Calculated properties

We ran r²SCAN on Sc5P4Se in I4/m and found that its shear modulus is 71 GPa and its Young's modulus is 173 GPa.
When orthorhombic RbAgHfSe3 in Cmcm is calculated with r²SCAN, the shear modulus is 22 GPa and the Young's modulus is 54 GPa.